With r²SCAN, we obtain for Mg₃IrAg₂ [Cmmm] a ρλ along the worst axis of 15.0 ×10⁻¹⁶ Ω m².